Computed values

Task: estimate the r²SCAN result for D019 Ni3Sn(0001) surface (non-spin-polarized).
Answer: vacuum work function 4.78 eV

Task: estimate the r²SCAN result for MgMnGe (P4/nmm).
Answer: ΔE_f -0.30 eV/atom

Q: What does r²SCAN give for Ti4GaC3 MAX phase?
A: The elongation of the equilibrium crystal habit is 1.15, the flatness of the Wulff construction is 1, the proportion of the equilibrium particle surface occupied by the dominant facet type is 43 %, the surface energy weighted by Wulff facet area fractions is 2.27 J m⁻², the formation energy at a particle size of 5 nm is -0.717 eV/atom and the sphericity Ψ of the equilibrium particle shape is 0.90.

Q: What does an optimally tuned hybrid (PBE-based) give for rhombohedral aluminium carbide (R-3m, no. 166)?
A: The computed direct–fundamental bandgap difference (optimally tuned hybrid functional) is 0.73 eV, the tuned short-range Fock exchange fraction α is 23.8 % and the mean-square spread of the Wannier orbital chosen for optimal tuning is 2.04 Å².

Q: What does r2SCAN+U give for triclinic GaV2O5 (P-1, no. 2)?
A: The bulk modulus K is 210 GPa.

Task: estimate the HISS result for tetragonal CuBe2GaS4 (I-42m, no. 121).
Answer: computed HISS band gap 3.86 eV and computed E_g^dir − E_g (HISS) 0.17 eV

Q: What does r²SCAN give for monoclinic KHo(CO3)2 (C2/c, no. 15) (remark: 4f levels left out)?
A: The computed E_g is 4.99 eV.

Task: estimate the r²SCAN result for tetragonal Fe8Co(110) surface (I4/mmm, no. 139) (remark: on the Fe side of (110), with the saddle 0.09 eV below the gas).
Answer: kinetic barrier to dissociative adsorption of H2O gas with the r2SCAN meta-GGA 0.00 eV

Task: estimate the r²SCAN result for Sc4FeGa12 (Im-3m).
Answer: elongation of the equilibrium crystal habit 1, flatness of the Wulff construction 1, proportion of the equilibrium particle surface occupied by the dominant facet type 57 %, surface energy weighted by Wulff facet area fractions 1.129 J m⁻², formation energy at a particle size of 5 nm -0.329 eV/atom and sphericity Ψ of the equilibrium particle shape 0.95

Task: estimate the r²SCAN result for monoclinic Rb2Pb2Se3 (C2/c, no. 15).
Answer: ΔE_f -0.96 eV/atom

Task: estimate the the study of adsorption in BEEF-vdW (on RPBE's structures) result for monoclinic Mg7Au2In(11-2) surface (C2/m, no. 12) (slab: large).
Answer: Bayesian error estimate σ for the adsorption energy of chlorine (BEEF-vdW) 0.25 eV

Task: estimate the r2SCAN+rVV10 result for monoclinic Bi4As3Se (Pm, no. 6).
Answer: bulk modulus K 46 GPa

Task: estimate the r²SCAN result for α-niobium(IV) oxide (I41/a, no. 88).
Answer: mass per unit volume 5.88 g/cc and cohesive energy (E_coh) 6.83 eV/atom
As measured, it has a density of 5.9 g/cm³ (tetragonal, theoretical density) and a cohesive energy of 6.9272 eV per atom (tetragonal, 0 K).

Task: estimate the HSE06 result for monoclinic TiGeTe6 (C2/m, no. 12).
Answer: computed E_g 0.56 eV

Task: estimate the HSE06, as a correction to r2SCAN+rVV10 result for orthorhombic germanium ditelluride(010) surface (Fdd2, no. 43).
Answer: HSE06 ionisation potential (IP) 5.55 eV and electron affinity χ calculated with HSE06 4.27 eV

Q: What does r²SCAN give for monoclinic Zn3Te2Se(101) surface (Cc, no. 9)?
A: The specific surface energy is 0.34 J m⁻².

Q: What does r²SCAN give for orthorhombic Ga2TiO5 (Pnnm, no. 58)?
A: The net magnetization is 0.00 Bohr magnetons per atom.

Task: estimate the r²SCAN result for rhombohedral Mg18Zn8TiO27 (R-3m, no. 166).
Answer: ΔE_f -2.51 eV/atom

Q: What does r2SCAN+rVV10 give for monoclinic Na3InBi2 (P21/c, no. 14)?
A: The ΔE_f is -0.42 eV/atom.

Task: estimate the r²SCAN result for cubic Ca48AlGe7O64 (Fm-3m, no. 225).
Answer: net magnetization 0.00 Bohr magnetons per atom

Task: estimate the r²SCAN result for orthorhombic ordered Zr0.75Ti0.25O2 (Fmm2, no. 42) (non-spin-polarized).
Answer: ΔE_f -3.62 eV/atom

Q: What does HSEsol give for monoclinic SrCa5Pb2Br16 (Cm, no. 8)?
A: The computed E_g is 4.89 eV.

Q: What does r²SCAN give for hexagonal HoMgNi (P-62m, no. 189)?
A: The ΔE_f is -0.28 eV/atom.

Task: estimate the r²SCAN result for hexagonal Zr6FeAl2 (P-62m, no. 189).
Answer: bulk modulus K 101 GPa

Task: estimate the r2SCAN+rVV10 result for orthorhombic K2SiAs2 (Ibam, no. 72).
Answer: shear modulus μ 12 GPa and elastic modulus 31 GPa

Q: What does r²SCAN give for Fe3CoAl4 (P4/mmm) (no spin)?
A: The mass per unit volume is 6.07 g/cc, the cohesive energy (E_coh) is 4.33 eV/atom and the density of states at the Fermi level is 1.118 per eV per atom.

Task: estimate the r²SCAN result for cubic Ti4Sb3(110) surface (I-43d, no. 220).
Answer: specific surface energy 1.17 J m⁻²

Q: What does HSE06 give for tetragonal CuAlSnS4 (P4122, no. 91)?
A: The computed E_g is 1.76 eV.

Q: What does r²SCAN give for a neutral O vacancy in alpha-MnMoO4 (C2/m) (O-rich)?
A: The E_f is 4.96 eV.

Task: estimate the r2SCAN+rVV10 result for tetragonal NdGaSb2 (I-42d, no. 122).
Answer: ΔE_f -0.78 eV/atom

Q: What does r2SCAN+rVV10 give for hexagonal RbHgSb (P63/mmc, no. 194)?
A: The atomic volume is 36.1 Å³ per atom.

Task: estimate the r²SCAN result for Ba2InO3I (P4/nmm).
Answer: mass per unit volume 5.96 g/cc, signed distance to the hull of all other phases (positive above) -1 meV/atom and cohesive energy (E_coh) 4.70 eV/atom